{"compound": "a vacancy of Ru in amorphous Ru80P20", "system": "mean over sites", "method": "RPBE on r2SCAN geometries", "remark": "not checked against measurements; a learned potential made the glass; sites were chosen for an easy hop of the host's atom", "barrier for a nearby ruthenium atom to jump into the vacant site [eV]": 0.92}
{"compound": "Ru monovacancy in a-Ru50Ta50", "system": "averaged over the different sites", "method": "PBEsol on r2SCAN geometries", "remark": "not checked against measurements; a learned potential made the glass; only 2 sites gave a value; sites were chosen for an easy hop of the host's atom", "barrier for a nearby ruthenium atom to jump into the vacant site [eV]": 0.66}
{"compound": "Ru monovacancy in a-Ru50Ti50", "system": "averaged over the different sites", "method": "r2SCAN", "remark": "not checked against measurements; a learned potential made the glass; sites were chosen for an easy hop of the host's atom", "barrier for a nearby ruthenium atom to jump into the vacant site [eV]": 0.72}